Computed values

GeSi3 [P-4m2, no. 115], Na_Si center, an ordered alloy, on the 2g site with 2 Si + 2 Ge neighbours at a mean 2.38 Å by HSE06 hybrid DFT (remark: this method missed its lab check) => most positive stable charge state 1 e
HfZrO4 [P21], interstitial F, an ordered alloy by HSE06 hybrid DFT (remark: a lower state may be missing; the guest may have taken a host atom's site; the carriers may be the host's own; a charge may not be stable; this method missed its lab check) => most positive stable charge state 3 e
4H-silicon carbide [P6_3mc, no. 186], Cr_i center by HSE06 hybrid DFT (remark: a lower state may be missing; this method missed its lab check) => most positive stable charge state 3 e, q_min (lowest stable charge state) 0.00 e
indium gallium zinc oxide [R3m, no. 160], Co_Zn center by DD-RSH-CAM (remark: the carriers may be the host's own; a charge may not be stable; this method missed its lab check) => most positive stable charge state 3 e